Computed values

G0W0@r²SCAN predicts that TlF2 [P63mc, no. 186] has a calculated electronic energy gap Eg in the G0W0 approximation of 3.66 eV.
G0W0@r²SCAN gives YBiO4 [I41/a] a calculated electronic energy gap Eg in the G0W0 approximation of 2.59 eV.
G0W0@r²SCAN gives KNa3Pt4As4S8 [P1, no. 1] (against: InP) a calculated electronic energy gap Eg in the G0W0 approximation of 2.65 eV.
G0W0@r²SCAN gives HgOS [R-3m, no. 166] a calculated electronic energy gap Eg in the G0W0 approximation of 3.44 eV.